Simulation summary

1. α-GaN, fluorine–germanium complex (F_i–Ge_Ga), charge 0, Cs symmetry, local vibrational mode: the 5th highest of 8 found about its light atoms, mostly of atoms other than the defect's F, in a phonon gap: r²SCAN (remark: further local modes may be missing) mode kinetic energy fraction on N at 2.28 Å from the defect's F 0.47, mode kinetic energy fraction on N at 2.39 Å from the defect F atom (higher value of 2 such neighbors) 0.11, fraction of the mode's kinetic energy on an N atom 2.39 Å from the defect's F (smaller fraction of 2 such atoms) 0.06, mode kinetic energy fraction on N at 2.31 Å from the defect's F 0.05, mode kinetic energy fraction on N at 2.43 Å from the defect's F 0.03, fractional contribution to the mode kinetic energy from a Ge neighbour 1.95 Å away from the F of the defect 0.03
2. zincblende CSi, hydrogen–hydrogen complex (H_i–H_i), 3C polytype, charge 0, Cs symmetry, local vibrational mode: the 3rd highest of 5, a bend or wag of H across its bond to Si: r²SCAN mode localization (kinetic energy fraction) on the defect's H atom closest to Si 0.94, angle of the vibration direction to a ⟨111⟩ axis for the defect's hydrogen atom nearest to silicon 20 deg
3. S-substituted AlP (F-43m, P-site dopant fraction 6.25%, dopant concentration 1.5×10²¹ cm⁻³), periodically repeated neutral dopants, lattice constants fixed at the undoped r2SCAN values, no SOC: r²SCAN (remark: not checked against measurements) number of conduction electrons per impurity atom 1
4. HfO2 [Pca2_1, orthorhombic], scandium–nitrogen complex (Sc_Hf–N_O), charge +1, spin 1/2, on the O site with 3 Hf at a mean 2.10 Å, about C1 symmetry, nucleus: O with 4 Hf at 2.12 to 2.29 Å, 2.5 Å from the atom with the most spin: r²SCAN on HSE06 geometries (remark: the electron may be partly the host's own; in a test radical the isotropic part was over 25% off the all-electron value) ¹⁷O isotropic hyperfine coupling constant -7.32 MHz, axial component of the ¹⁷O hyperfine tensor, (A∥ − A_iso)/2 -3.34 MHz